the gas-phase insertion SiBr4 + SiH2 → SiH2BrSiBr3 by ωB97X-D3(BJ) => Si-Br distance (broken bond, in the product) 3.62 Å, Si-Br Mayer bond order (broken bond, in the product) 0.03, Si-Si distance (new bond in the product) 2.31 Å, Si-Si Mayer bond order (new bond in the product) 0.92, Si-Br distance (new bond in the product) 2.21 Å, Si-Br Mayer bond order (new bond in the product) 1.14